## ordered In0.5Ga0.5N [R3m, no. 160]
r2SCAN results
orientationally averaged effective hole mass (harmonic average): 0.189 m₀

## scheelite-type silver pertechnetate
r2SCAN+SOC results
orientationally averaged effective hole mass (harmonic average): 2.389 m₀

## scandium gallium aluminum nitride (Sc3GaAl2N6) [Amm2, no. 38], -2.4% biaxial strain in the (100) plane
r2SCAN results
orientationally averaged effective hole mass (harmonic average): 0.409 m₀
strain energy: 17.72 meV per atom
average in-plane stress (tensile positive): -10.36 GPa

## ordered Ge0.5Si0.5O2 [P63, no. 173], at 6 GPa
PBEsol results
orientationally averaged effective hole mass (harmonic average): 1.957 m₀

## IGZO [R3m, no. 160], +2% biaxial strain in the (0001) plane
PBEsol results
remark: doubtful
orientationally averaged effective hole mass (harmonic average): 1.001 m₀

## Mo2Se3Te [P3m1], +2.4% biaxial strain in the (0001) plane, other dimensions held
GLLB-SC results
orientationally averaged effective hole mass (harmonic average): 1.025 m₀

## ordered Mo0.25W0.75Te2 [Imm2, no. 44], -0.75% uniaxial strain along [001]
r2SCAN results
orientationally averaged effective hole mass (harmonic average): 0.516 m₀

## wurtzite AlN [P63mc], -1.5% uniaxial strain along [11-20]
PBE results
orientationally averaged effective hole mass (harmonic average): 0.724 m₀
strain energy: 2.494 meV per atom
stress along the uniaxial loading direction (positive for tension): -4.971 GPa

## LaSb5O12 [R-3m, no. 166], +1.5% biaxial strain in the (0001) plane
LDA results
remark: doubtful
orientationally averaged effective hole mass (harmonic average): 2.071 m₀

## strontium lead titanium oxide (SrPbTi2O6) [Pmm2, no. 25], -2.25% biaxial strain in the (010) plane
PBE results
remark: doubtful
orientationally averaged effective hole mass (harmonic average): 0.759 m₀

## AlSe, sheet, +1.5% uniaxial strain along a shortest lattice vector, other dimensions held
r2SCAN results
orientationally averaged effective hole mass (harmonic average): 0.729 m₀
strain energy: 1.469 meV per atom
uniaxial stress (tension positive): 0.675 N/m

## ordered LiBeAs0.5Sb0.5 [P-6m2, no. 187]
SCAN results
remark: doubtful
orientationally averaged effective hole mass (harmonic average): 0.307 m₀